[rVV10] Sb4S2SeTe3 [#8]: calculated lowest direct bandgap = 0.521 eV